Calculated properties

DFT-PBEsol predicts that GaZn2La in Pmma has a theoretical VBM–CBM gap of 0.00 eV. DFT (LDA) predicts that LiMgPdSn-type SnCoFeTi(110) surface (6.3 Å film) (remark: doubtful) has a theoretical VBM–CBM gap of 0.00 eV. DFT-HSE06 predicts that ScSr2SbO6(010) surface in P2_1/c (11.4 Å film) has a theoretical VBM–CBM gap of 3.98 eV. DFT-PBEsol predicts that Al5Co4Ir(100) surface in Cmmm (8.1 Å film) has a theoretical VBM–CBM gap of 0.00 eV. HSEsol gives Ga4InN2As3(11-20) surface in R3m (5.6 Å film) (remark: doubtful: the cell's symmetry or starting geometry may have kept it from a lower structure) a theoretical VBM–CBM gap of 1.17 eV. rev-vdW-DF2 gives a free-standing 2D crystal of PbIn2F4 in I4/mmm (4 layers) a theoretical VBM–CBM gap of 1.19 eV. DFT-HSE06 predicts that Al3Rh2Mn(101) surface in P4/mmm (11.2 Å film) has a theoretical VBM–CBM gap of 0.00 eV. DFT-r2SCAN predicts that Co2WNbTa2 in Fmm2 has a theoretical VBM–CBM gap of 0.00 eV. DFT-r2SCAN gives ZnBeMg4S4Se2 in Amm2 a theoretical VBM–CBM gap of 1.79 eV. DFT-HSE06 predicts that Cu2AsSe2S(010) surface in Cmc2_1 (3.7 Å film) has a theoretical VBM–CBM gap of 0.00 eV. optPBE-vdW predicts that a (100)-oriented film of GaPt2Sc2 (about 8 Å thick (on the ordered crystal's own axes), with In for the outermost Ga) has a theoretical VBM–CBM gap of 0.00 eV. HISS predicts that BeHg2Te3 in Cmc21 has a theoretical VBM–CBM gap of 1.52 eV.